First-principles data

compound  space group  system  functional  remark  result  measured
cubic PbSrAsSbO$_6$  F$\bar{4}$3m  -  HSE06  doubtful  hole effective mass (harmonic mean over directions) 0.584 m0  -
hexagonal AuRhS$_2$  P6$_3$/mmc  -  PBEsol  -  hole effective mass (harmonic mean over directions) 0.922 m0; Voigt–Reuss–Hill shear modulus 33.04 GPa; polycrystalline Young's modulus (Hill) 90.67 GPa; single-crystal elastic constant C11 144.5 GPa; single-crystal elastic constant C12 69.41 GPa  -
Fe2I5Br  Cm  -  HSE06  -  hole effective mass (harmonic mean over directions) 0.638 m0; max. atomic spin moment m$_s$ 3.989 Bohr magnetons  -
trigonal FeGe$_2$C$_6$P$_6$  P$\bar{3}$1m  -  LDA  doubtful  hole effective mass (harmonic mean over directions) 1.175 m0  -
monoclinic C$_6$Cl$_6$  P2$_1$/c  -  BEEF-vdW  doubtful  hole effective mass (harmonic mean over directions) 3.676 m0  -
monoclinic InSbP$_2$O$_8$  C2/m  -  WC  doubtful  hole effective mass (harmonic mean over directions) 2.845 m0  -
tetragonal RbMg$_4$As$_3$  P4/mmm  in the RbMg$_4$Sb$_3$ lattice  PBEsol  -  hole effective mass (harmonic mean over directions) 0.758 m0  -
orthorhombic YGaO$_3$  Imma  -  rMGGAC  doubtful  hole effective mass (harmonic mean over directions) 1.154 m0  -
CdSiP$_2$ chalcopyrite  -  -2.4% [110] uniaxial strain, lateral dimensions fixed  r2SCAN  -  hole effective mass (harmonic mean over directions) 0.303 m0; total energy per atom referenced to zero strain 5.800 meV per atom; σ (uniaxial, tension positive) -3.720 GPa  unstrained CdSiP2 (chalcopyrite, I-42d): hole mass = 0.7 m_e
hexagonal RbBeAs  P6$_3$/mmc  -  r²SCAN+D4  -  hole effective mass (harmonic mean over directions) 0.331 m0  -
rhombohedral ordered AlP$_{0.125}$As$_{0.625}$Sb$_{0.25}$  R3m  -0.5% (11$\bar{2}$0) biaxial strain  PBEsol  doubtful: the gap is so narrow that the bands may be inverted  hole effective mass (harmonic mean over directions) 0.276 m0  -
rhombohedral Li$_5$HF$_4$  R$\bar{3}$m  +3% (0001) biaxial strain  mBJ  -  hole effective mass (harmonic mean over directions) 3.089 m0  -
SnS2  R-3m  +1% biaxial strain in the (10-10) plane  r²SCAN+D3(BJ)  doubtful  hole effective mass (harmonic mean over directions) 1.393 m0  -
monoclinic Pb$_3$SeOI$_2$  Cm  -  PBEsol  doubtful  hole effective mass (harmonic mean over directions) 0.471 m0  -
BaSrMgS2I2  Cmmm  -  r2SCAN  doubtful  hole effective mass (harmonic mean over directions) 0.825 m0  -
orthorhombic K$_4$F$_3$Br  Pmmm  -  PBEsol  doubtful  hole effective mass (harmonic mean over directions) 1.385 m0  -
CaGeTe2  P4/mmm  -  TASK  -  hole effective mass (harmonic mean over directions) 0.072 m0  -
cubic KMnCl$_3$  Pm$\bar{3}$m  at 1 GPa  HSE06  -  hole effective mass (harmonic mean over directions) 1.055 m0; max. atomic spin moment m$_s$ 4.552 Bohr magnetons  KMnCl3 (α, Pnma) at ambient pressure: ordered moment = 4.6 μB (for Mn)
monoclinic AlB$_3$N$_4$  Cm  -  HLE17  -  hole effective mass (harmonic mean over directions) 1.869 m0  -
orthorhombic C$_3$H$_3$IO$_2$  Cmce  at 0.5 GPa  r²SCAN+D3(BJ)  -  hole effective mass (harmonic mean over directions) 2.973 m0  -
hexagonal SiO$_2$  P6$_3$22  -1% uniaxial deformation along [1$\bar{1}$00]  PBEsol  -  hole effective mass (harmonic mean over directions) 1.668 m0; total energy per atom referenced to zero strain 0.532 meV per atom; σ (uniaxial, tension positive) -0.701 GPa  -
tetragonal NaAgC$_2$  P4$_2$/mmc  -  PBEsol  -  hole effective mass (harmonic mean over directions) 1.343 m0  -
Cu4TeSeS6  P1  -  PBEsol  doubtful: it relaxed to a cell whose proportions differ from the given one's by over 8%  hole effective mass (harmonic mean over directions) 0.803 m0; optical transition energy (median) 2.456 eV  -
rhombohedral Cs$_2$Rb$_2$HgSb$_2$  R$\bar{3}$m  (0001) biaxial strain, ε$_∥$ = +2%, ε$_⊥$ = 0  PBEsol  -  hole effective mass (harmonic mean over directions) 1.145 m0; total energy per atom referenced to zero strain 2.971 meV per atom; average in-plane stress (tensile positive) 0.463 GPa  -
SO2  Aea2  at 0.5 GPa  rev-vdW-DF2  -  hole effective mass (harmonic mean over directions) 1.848 m0  -
monoclinic KLiTeBr$_4$Cl$_2$  C2  -  MGGAC  doubtful  hole effective mass (harmonic mean over directions) 3.335 m0  -
InGa7Se5S3  P3m1  -  rev-vdW-DF2  -  hole effective mass (harmonic mean over directions) 0.265 m0  -
monoclinic B$_4$SbAsP$_2$  Pm  [010], [001] shear strain component = +4.5%  TASK  -  hole effective mass (harmonic mean over directions) 0.280 m0  -
alpha-PbO2-type SnO$_2$  -  (100) biaxial strain, ε$_∥$ = -4.5%, ε$_⊥$ = 0  r2SCAN  -  hole effective mass (harmonic mean over directions) 1.565 m0; optical transition energy (median) 10.90 eV; total energy per atom referenced to zero strain 72.70 meV per atom; average in-plane stress (tensile positive) -22.67 GPa  -
tetragonal Sc$_2$VPO$_8$  I$\bar{4}$m2  -  r2SCAN  -  hole effective mass (harmonic mean over directions) 5.194 m0  -
Mg3Zn3S5Se  P1  +2.4% uniaxial strain along [100], other dimensions held  PBEsol  -  hole effective mass (harmonic mean over directions) 0.517 m0; total energy per atom referenced to zero strain 3.455 meV per atom; σ (uniaxial, tension positive) 2.291 GPa  -
tetragonal LiLa$_2$AuO$_2$Se$_2$  P$\bar{4}$m2  -  PBEsol  -  hole effective mass (harmonic mean over directions) 0.456 m0; Voigt–Reuss–Hill shear modulus 34.46 GPa; polycrystalline Young's modulus (Hill) 89.67 GPa; single-crystal elastic constant C11 147.6 GPa; single-crystal elastic constant C12 51.18 GPa  -